Compound  Symmetry  System  Method  Remark  Result
Rh5Co3  P4/mmm  -  GGA-PBEsol  -  density 11.59 g/cm3; mean NN distance 2.544 Å; lattice parameter along the a axis 2.629 Å; cell parameter along the c axis 14.33 Å; average Rh-site bond length (12 nearest neighbors) 2.612 Å
InAlMgSiO6  R3  -  MACE-MPA-0 (machine-learned potential)  -  ΔHf -2.6 eV per atom
SnTi3  Pmmn  +2% uniaxial strain along [001], other dimensions held  vdW-DF2  -  electronic DOS in a window of about ±0.2 eV centered on the Fermi energy 1.182 states/eV per atom
HfCrNaTe4  Cm  -  SevenNet-0 (machine-learned potential)  -  VRH shear modulus G 8.33 GPa; polycrystalline Young's modulus (Hill) 21.93 GPa; isotropic Poisson ratio (VRH) 0.316; longitudinal acoustic velocity (polycrystalline average) 2.319 km/s; vt (polycrystal) 1.203 km/s; Debye temperature (elastic) 127.0 K
Ni7Mn  I4/mmm  -  MEAM (force field)  -  stiffness matrix element C44 111.6 GPa; isotropic Poisson ratio (VRH) 0.305; longitudinal acoustic velocity (polycrystalline average) 5.789 km/s; vt (polycrystal) 3.066 km/s; Debye temperature (elastic) 457.4 K
NbPSe  P4/nmm  -  PBEsol+SOC  -  electronic DOS in a window of about ±0.2 eV centered on the Fermi energy 0.548 states/eV per atom
Zn3MgS2Se2  Pmm2  -  r²SCAN  -  Debye temperature (elastic) 307.5 K
Al7CoTa2Ti2  Imm2  -  r²SCAN  doubtful: it includes the strain energy of another functional's geometry  ΔHf -0.4 eV per atom
Pb2Ga4Ba3  C2/m  -  vdW-DF  -  calculated band gap 0.0 eV
Mo3WTa4  Fmmm  -  EAM (force field)  -  volume per atom 17 Å^3/atom
Mn2CdSSe2  Imm2  on the lattice of CdZn2SSe2  r²SCAN  -  magnetic moment 1.7 μB per atom
Zn2TaTi3C2  P3m1  -  r²SCAN  -  electronic DOS in a window of about ±0.2 eV centered on the Fermi energy 0.535 states/eV per atom; VRH shear modulus G 86.10 GPa; polycrystalline Young's modulus (Hill) 215.5 GPa; stiffness matrix element C11 304.0 GPa; stiffness matrix element C12 73.43 GPa; stiffness matrix element C13 79.65 GPa
Bi2GaZr3Hf3  P-62m  +1.5% biaxial strain in the (11-20) plane  r²SCAN  -  lattice parameter along the a axis 7.687 Å; cell parameter along the c axis 4.047 Å; density 10.54 g/cm3; mean NN distance 2.862 Å; shortest Hf–neighbor distance in the first coordination shell 2.696 Å; largest Hf–ligand distance in the first coordination shell 3.527 Å
AlIn5P5Sb  P3m1  -  r²SCAN  -  ΔHf -0.3 eV per atom
CsRbZnFeH6  P3m1  -  PET-OMat-S (machine-learned potential)  -  volume per atom 15 Å^3/atom
Al4Rh4Ir4In3Cd  P-43m  -  SOGGA  -  ΔHf -0.5 eV per atom